First-principles data

Compound, System, Method, Remark, "ΔE_ads, reactive, from the gas phase (exothermic < 0) [eV]"
Hf(NEt2)4 adsorbed on amorphous Al2O3 with 7.2 OH per nm², "coverage 0.45 per nm², reacted: HfC16H41N4 (with H from the surface, on O)", r2SCAN+rVV10, "not checked against measurements; one small patch, and a learned potential made the glass; the surface is metastable, as it has a lower form; other products may be lower", -2.52
HfF4 on Si(100)-(2×1) with each dimer atom capped by a single Cl, "coverage 0.85 per nm², reacted: HfF4Cl (with Cl from the surface, on Si)", HSE06-D3//r2SCAN+rVV10, not checked against measurements; other products may be lower, -0.63
XeF2 adsorbed on bare C54-TiSi2(001), "coverage 0.64 per nm², reacted: split into Xe (on Ti) and 2 × F (on Ti), 2 Xe-F bonds opened", optB88-vdW, "not checked against measurements; the thin slab distorts; the surface is metastable, as it has a lower form", -8.64
"ClF3 adsorbed on hydroxylated monoclinic ZrO2(-111), with 4.5 bridging OH per nm²", "coverage 0.75 per nm², reacted: split into FCl (on O) and 2 × F (on Zr), 2 Cl-F bonds opened", ωB97M-V//r2SCAN+rVV10, not checked against measurements; other products may be lower, -2.87
"trisilylamine adsorbed on Mo(110), with half a layer of O in threefold hollows (2×1)", "coverage 0.89 per nm², reacted: split into Si3NH6 (on Mo and O) and 3 × H (on Mo), 3 Si-H bonds opened", rev-vdW-DF2, not checked against measurements; other products may be lower, -3.07
SiH4 adsorbed on bare W(110), "coverage 0.88 per nm², reacted: split into SiH3 (on W) and H (on W), 1 Si-H bond opened", r2SCAN+rVV10, this method missed its lab check; other products may be lower, -3.58
Al(CH3)3 on a clean Cu2O(111) slab, "coverage 0.81 per nm², reacted: split into AlCH3 (on O), CH3 (on O) and CuCH3O (with CuO from the surface, unbound), 2 Al-C bonds opened", HSE06-D3//r2SCAN+rVV10, "not checked against measurements; counts from the monomer, though the vapour can be largely dimers; other products may be lower", -4.22
atomic F adsorbed on α-cristobalite SiO2(101) with 4.9 Si-CH3 per nm², "coverage 0.61 per nm², reacted: on 1 Si, CH3 came loose from the slab, and in the surface 1 Si-C bond opened", HSE06-D3//r2SCAN+rVV10, not checked against measurements; other products may be lower, -2.90